Computed values

Crystal; Symmetry; Method; Result
NaPb2Tl4Tm; I4/mmm, No. 139; PBEsol, quasi-harmonic to first order; "mean linear thermal expansion at 300 K by PBEsol 25.4 10⁻⁶/K; mean Grüneisen parameter at 300 K by PBEsol 2.13"
Mo2PaTa; Fm-3m, No. 225; PBEsol, quasi-harmonic to first order; "mean linear thermal expansion at 300 K by PBEsol 7.9 10⁻⁶/K; mean linear thermal expansion from 300 to 1000 K by PBEsol 8.3 10⁻⁶/K; mean Grüneisen parameter at 300 K by PBEsol 2.00"
Rh2Te3; R-3, No. 148; PBEsol, quasi-harmonic to first order; "mean linear thermal expansion at 300 K by PBEsol 6.5 10⁻⁶/K; mean linear thermal expansion from 300 to 1000 K by PBEsol 6.7 10⁻⁶/K; mean Grüneisen parameter at 300 K by PBEsol 0.84"
L12 TbTl3; -; PBEsol, quasi-harmonic to first order; "mean linear thermal expansion at 300 K by PBEsol 20.2 10⁻⁶/K; mean Grüneisen parameter at 300 K by PBEsol 2.13; thermal pressure coefficient at 300 K by PBEsol 3.46 MPa/K"
211 MAX phase CLu2Sn; -; PBEsol, quasi-harmonic to first order; "mean linear thermal expansion at 300 K by PBEsol 10.4 10⁻⁶/K; mean linear thermal expansion from 300 to 1000 K by PBEsol 10.9 10⁻⁶/K; mean Grüneisen parameter at 300 K by PBEsol 1.49; thermal pressure coefficient at 300 K by PBEsol 2.82 MPa/K"
AlHoLiPr; F-43m, No. 216; PBEsol, quasi-harmonic to first order; "mean linear thermal expansion at 300 K by PBEsol 11.4 10⁻⁶/K; mean linear thermal expansion from 300 to 1000 K by PBEsol 12.2 10⁻⁶/K; mean Grüneisen parameter at 300 K by PBEsol 0.99"
MoCoB; Pnma; PBEsol, quasi-harmonic to first order; "mean linear thermal expansion at 300 K by PBEsol 6.1 10⁻⁶/K; mean linear thermal expansion from 300 to 1000 K by PBEsol 7.2 10⁻⁶/K; mean Grüneisen parameter at 300 K by PBEsol 1.77; thermal pressure coefficient at 300 K by PBEsol 5.96 MPa/K"
B2C4La; Cmmm, No. 65; PBEsol, quasi-harmonic to first order; "mean linear thermal expansion at 300 K by PBEsol 4.1 10⁻⁶/K; mean linear thermal expansion from 300 to 1000 K by PBEsol 5.3 10⁻⁶/K; mean Grüneisen parameter at 300 K by PBEsol 0.82; thermal pressure coefficient at 300 K by PBEsol 1.52 MPa/K"
ScZr; C2/m, No. 12; PBEsol, quasi-harmonic to first order; "mean linear thermal expansion at 300 K by PBEsol 6.9 10⁻⁶/K; mean linear thermal expansion from 300 to 1000 K by PBEsol 7.4 10⁻⁶/K; mean Grüneisen parameter at 300 K by PBEsol 0.89"
Y3Th2CoC2; Pmmm; PBEsol, quasi-harmonic to first order; "mean linear thermal expansion at 300 K by PBEsol 7.2 10⁻⁶/K; mean linear thermal expansion from 300 to 1000 K by PBEsol 8.1 10⁻⁶/K; mean Grüneisen parameter at 300 K by PBEsol 0.87"
CaTl3; Pm-3m; PBEsol, quasi-harmonic to first order; "mean linear thermal expansion at 300 K by PBEsol 29.5 10⁻⁶/K; mean Grüneisen parameter at 300 K by PBEsol 2.20"
DyRh2Sn; I4/mmm, No. 139; PBEsol, quasi-harmonic to first order; "mean linear thermal expansion at 300 K by PBEsol 11.3 10⁻⁶/K; mean linear thermal expansion from 300 to 1000 K by PBEsol 11.7 10⁻⁶/K; mean Grüneisen parameter at 300 K by PBEsol 2.26; thermal pressure coefficient at 300 K by PBEsol 5.21 MPa/K"
NaAu2Si2; I4/mmm; PBEsol, quasi-harmonic to first order; "mean linear thermal expansion at 300 K by PBEsol 16.1 10⁻⁶/K; mean linear thermal expansion from 300 to 1000 K by PBEsol 16.9 10⁻⁶/K; mean Grüneisen parameter at 300 K by PBEsol 2.01; thermal pressure coefficient at 300 K by PBEsol 4.23 MPa/K"
BGe3Nb2Zr3; P63/mcm, No. 193; PBEsol, quasi-harmonic to first order; "mean linear thermal expansion at 300 K by PBEsol 6.9 10⁻⁶/K; mean linear thermal expansion from 300 to 1000 K by PBEsol 7.5 10⁻⁶/K; mean Grüneisen parameter at 300 K by PBEsol 1.53; thermal pressure coefficient at 300 K by PBEsol 3.47 MPa/K"
CaZn; Pm-3m, No. 221; PBEsol, quasi-harmonic to first order; "mean linear thermal expansion at 300 K by PBEsol 21.6 10⁻⁶/K; mean Grüneisen parameter at 300 K by PBEsol 1.37; thermal pressure coefficient at 300 K by PBEsol 2.35 MPa/K"
C14 Al2Hf; -; PBEsol, quasi-harmonic to first order; "mean linear thermal expansion at 300 K by PBEsol 9.9 10⁻⁶/K; mean linear thermal expansion from 300 to 1000 K by PBEsol 10.7 10⁻⁶/K; mean Grüneisen parameter at 300 K by PBEsol 1.64; thermal pressure coefficient at 300 K by PBEsol 3.62 MPa/K"
rock-salt AsPa; -; PBEsol, quasi-harmonic to first order; "mean linear thermal expansion at 300 K by PBEsol 6.2 10⁻⁶/K; mean linear thermal expansion from 300 to 1000 K by PBEsol 7.0 10⁻⁶/K; mean Grüneisen parameter at 300 K by PBEsol 1.32; thermal pressure coefficient at 300 K by PBEsol 2.31 MPa/K"
B2C2Pr; P4/mbm, No. 127; PBEsol, quasi-harmonic to first order; "mean linear thermal expansion at 300 K by PBEsol 5.6 10⁻⁶/K; mean linear thermal expansion from 300 to 1000 K by PBEsol 7.0 10⁻⁶/K; mean Grüneisen parameter at 300 K by PBEsol 1.19"
TbNi2Sn; Fm-3m; PBEsol, quasi-harmonic to first order; "mean linear thermal expansion at 300 K by PBEsol 17.5 10⁻⁶/K; mean linear thermal expansion from 300 to 1000 K by PBEsol 18.0 10⁻⁶/K; mean Grüneisen parameter at 300 K by PBEsol 2.61; thermal pressure coefficient at 300 K by PBEsol 6.52 MPa/K"
NbPS; Immm; PBEsol, quasi-harmonic to first order; "mean linear thermal expansion at 300 K by PBEsol 7.1 10⁻⁶/K; mean linear thermal expansion from 300 to 1000 K by PBEsol 7.9 10⁻⁶/K; mean Grüneisen parameter at 300 K by PBEsol 1.37"
Ge3La4; I-43d, No. 220; PBEsol, quasi-harmonic to first order; "mean linear thermal expansion at 300 K by PBEsol 10.2 10⁻⁶/K; mean linear thermal expansion from 300 to 1000 K by PBEsol 10.1 10⁻⁶/K; mean Grüneisen parameter at 300 K by PBEsol 1.12; thermal pressure coefficient at 300 K by PBEsol 1.64 MPa/K"
AgIn4Zn; I422, No. 97; PBEsol, quasi-harmonic to first order; "mean linear thermal expansion at 300 K by PBEsol 26.4 10⁻⁶/K; mean Grüneisen parameter at 300 K by PBEsol 2.33; thermal pressure coefficient at 300 K by PBEsol 4.43 MPa/K"
ErCd2Ga2; I4/mmm; PBEsol, quasi-harmonic to first order; "mean linear thermal expansion at 300 K by PBEsol 17.3 10⁻⁶/K; mean linear thermal expansion from 300 to 1000 K by PBEsol 17.8 10⁻⁶/K; mean Grüneisen parameter at 300 K by PBEsol 2.00; thermal pressure coefficient at 300 K by PBEsol 3.98 MPa/K"
NaZnBi; P4/nmm; PBEsol, quasi-harmonic to first order; "mean linear thermal expansion at 300 K by PBEsol 29.1 10⁻⁶/K; mean Grüneisen parameter at 300 K by PBEsol 1.48"